Task: estimate the transition-state theory on RPBE//r2SCAN+rVV10 result for the reaction H* + H* → H2(g) (recombinative desorption) at two top atoms that face each other across a trough (Ga-H and N-H) on otherwise clean GaN(10-10) surface (1.32 nm² simulation cell) (remark: r2SCAN+rVV10 missed its lab check on barriers).
Answer: log10(k/s⁻¹) at 700 °C 6.5, log10(k/s⁻¹) at 900 °C 7.6 and log10(k/s⁻¹) at 1100 °C 8.4

Q: What does r²SCAN give for an O atom (bonded to 3 In and 1 Zn; to 2 In and 1 Zn without the defect; 3.71 Å from the defect) at an O vacancy with one H 3.6 Å away (charge -1; as H on metal; the missing O was bonded to 2 In, 1 Ga and 1 Zn; the metals nearest to the vacant site are Zn at 1.8 Å, In at 1.8 Å, Zn at 2.5 Å, In at 2.7 Å and In at 3.5 Å) in amorphous In-Ga-Zn-O (In:Ga:Zn = 4:1:1) (remark: not checked against measurements; a learned potential made the glass; it may ionize in a larger cell; metals trap two of the electrons, and in HSE06 such forms are almost never as stable as charge +1; without the cell's charged background, about 0.2 eV higher per unit of positive charge; with the core hole its sign may differ)?
A: The initial-state oxygen 1s core-electron binding energy minus its mean value in the film without defects is -0.33 eV and the O 1s binding energy shift in the initial-state approximation, relative to the same atom without the defect is 0.12 eV.

Task: estimate the r²SCAN result for an In atom (with a share of the trapped electrons; neighbours O at 2.08, 2.17 and 2.26 Å; nearest metal Ga at 2.64 Å; 1.57 Å from the defect) at an O vacancy with one H 2.2 Å away (charge -1; as H on metal; the missing O was bonded to 1 In, 1 Ga and 1 Zn; the metals nearest to the vacant site are In at 1.6 Å, Ga at 1.7 Å, Zn at 2.5 Å, Zn at 2.7 Å and Ga at 3.7 Å) in amorphous-phase InGaZnO4 (remark: a learned potential made the glass; metals trap two of the electrons, and in HSE06 such forms are almost never as stable as charge +1).
Answer: excess s-electron population in the atomic sphere over that of the same atom in the absence of the defect 0.14

Task: estimate the r²SCAN result for an O vacancy with added H near the interface of orthorhombic Hf0.5Zr0.5O2(100) on amorphous Al2O3 (0.0 Å into the amorphous Al2O3 from interface 1) (remark: one site in one model; a lower structure may be missing; the passivant doesn't stay bonded at the defect; its depth differs with its charge; not checked against measurements).
Answer: dissociation energy for release of a free H atom, defect charge q = +2 in both initial and final states 1.22 eV, binding energy (positive if bound) relative to a free H atom (Fermi level at the VBM of orthorhombic Hf0.5Zr0.5O2) 5.09 eV and binding energy (positive if bound) relative to a free H atom (Fermi level at mid-gap of orthorhombic Hf0.5Zr0.5O2) 2.87 eV

Task: estimate the HSE06 ΔSCF on r2SCAN geometries result for an In atom (neighbours O at 2.05, 2.07, 2.14, 2.16 and 2.28 Å; nearest metal Ga at 2.85 Å; 2.43 Å from the defect) at an O vacancy (charge +2; the missing O was bonded to 4 In; nearest metals In at 2.4 Å, In at 2.4 Å, In at 2.6 Å, In at 2.7 Å and Ga at 3.3 Å) in amorphous In-Ga-Zn-O (In:Ga:Zn = 3:2:1) (remark: not checked against measurements; a learned potential made the glass; includes a lasting rearrangement of the glass; without the cell's charged background, about 0.2 eV higher per unit of positive charge).
Answer: In 3d chemical shift in binding energy, referenced to the average of all In sites in the defect-free film 0.45 eV

Q: What does rev-vdW-DF2 give for an ordered monolayer of the thiol C11H22S (R-SH → RS* + H*, R = undec-10-enyl, H* on a surface anion) on bare (10-10)-oriented AlN surface (grafting density 2.59 molecules/nm², 2 per simulation cell) (remark: this kind of calculation missed its lab check; such tilts were far too large)?
A: The average tail tilt angle from the surface normal is 62.5 °.

Q: What does binary-encounter-Bethe (BEB) theory on G0W0 levels//ωB97X-D3(BJ) give for gaseous SiH3(NH2) (name: aminosilane) (remark: not checked against measurements)?
A: The electron-impact TICS at 12 eV is 0.208 Å², the electron-impact TICS at 15 eV is 1.05 Å², the electron-impact TICS at 20 eV is 2.78 Å², the electron-impact TICS at 30 eV is 5.22 Å², the electron-impact TICS at 50 eV is 6.99 Å² and the electron-impact TICS at 70 eV is 7.24 Å².

Task: estimate the r²SCAN result for interstitial Pd in Al8SbAs7 [F-43m] (an ordered alloy).
Answer: nearest-neighbour Pd–As distance, charge state +1 2.51 Å and nearest-neighbour Pd–As distance, charge state 0 2.56 Å

Task: estimate the harmonic transition-state theory on RPBE//rev-vdW-DF2 result for surface decomposition of H2O* to OH* + H* on the Al termination of Ni2Al3(10-11).
Answer: log10 of the forward rate coefficient in s⁻¹ at 200 °C 10.7, log10 of the forward rate coefficient in s⁻¹ at 300 °C 10.9, log10 of the forward rate coefficient in s⁻¹ at 400 °C 11.1, log₁₀(k_−1/s⁻¹), reverse step, per site with θ = 1 for each reacting adsorbate, T = 300 °C -2.0 and log10 of the reactive uptake coefficient per gas-surface collision at T = 300 °C -1.0

Task: estimate the PBEsol on rescaled r2SCAN geometries result for diffusion of interstitial helium in TiC [Fm-3m] (host C pushed off its site and replaced by He in the relaxed initial state) (remark: not checked against measurements; reaching this path from the most stable site may cost more).
Answer: 3D migration energy barrier E_m without zero-point correction 1.40 eV and ZPE-corrected 3D migration barrier (ZPE from r2SCAN) 1.45 eV

Task: estimate the rev-vdW-DF2 result for an ordered monolayer of the thiol C8H18S (R-SH → RS* + H*, R = octyl, H* on a surface anion) on bare (100)-oriented MgO surface (grafting density 3.25 molecules/nm², 2 per simulation cell) (remark: not checked against measurements; protons moved, so the layer isn't quite the equation's product).
Answer: grafting energy per molecule from the vapour onto the ungrafted surface (favourable when negative) -1.13 eV and energy change per unit area on reaction of the gas with the uncoated surface (negative if energy is released) -3.7 eV/nm²

Q: What does harmonic transition-state theory on RPBE//rev-vdW-DF2 give for the Zr(C2H5)I3* → Zr(C2H4)I3* + H* step on Al-terminated D0₂₃-ZrAl3(110) (remark: the barrier may be too low, as DFT didn't follow the whole path)?
A: The log10 of the forward rate coefficient in s⁻¹ at 200 °C is 7.6, the log10 of the forward rate coefficient in s⁻¹ at 300 °C is 8.6, the log10 of the forward rate coefficient in s⁻¹ at 400 °C is 9.3 and the log₁₀(k_−1/s⁻¹), reverse step, per site with θ = 1 for each reacting adsorbate, T = 300 °C is 8.3.

Task: estimate the r²SCAN result for a complex of a calcium substitutional on lanthanum and an oxygen vacancy in rhombohedral perovskite LaAlO3 (defect charge of +1).
Answer: Bader charge of one O atom 4.0 Å from the defect center -1.56 e and O Bader charge averaged over 2 atoms located 4.2 Å from the center of the defect -1.58 e

Q: What does r2SCAN+rVV10 give for the etch step H2O2(g) → H2O (near the surface, with no covalent bond to it) + O (on the site's own Si and its neighbour Si), with the surface's Si-Si (the named bond) parted (the first reaction of H2O2 near the Si-Si chain bond of (*Si)(*SiH)2SiF) on (110)-oriented silicon in which every top surface atom carries one H atom (lateral cell size: 1.25 nm²)?
A: The ZPE(TS) − ZPE(adsorbed reactant) is -0.05 eV, the ZPE(TS) − ZPE(separated reactants) is 0.00 eV, the zero-point energy term in the adsorption energy of the pre-reaction complex is 0.04 eV and the ZPE correction to ΔE_rxn (product relative to separated reactants) is 0.05 eV.

Task: estimate the transition-state theory on HSE06-D3(BJ)//r2SCAN+rVV10 result for the reaction BCl* → B* + Cl* (decomposition of an adsorbed fragment; the group's Cl moves to a surface Ge atom that is two bonds from its site) bridging the two atoms of one dimer (Ge and Ge) on (001)-(2×1) surface of Ge, clean away from the reaction site (2.56 nm² simulation cell) (remark: r2SCAN+rVV10 missed its lab check on barriers).
Answer: log10(k/s⁻¹) at 300 °C 2.0, log10(k/s⁻¹) at 400 °C 3.6 and log10(k/s⁻¹) at 500 °C 4.8

Q: What does HSE06 give for Hg on In's site in zinc-blende InP [F-43m] (in its lowest form at each charge)?
A: The defect relaxation volume in charge state -1 at E_F = E_VBM is -0.7 Å³, the relaxation volume at charge -1, Fermi level at the bottom of the conduction band is -14.9 Å³, the biaxial strain coefficient of the formation energy ((001) plane, tensile strain positive) in charge state -1, Fermi energy at the valence-band maximum is 3 meV/% and the strain coefficient of the formation energy for uniaxial stress along [110], tension positive, charge state q = -1, E_F = VBM is 1 meV/%.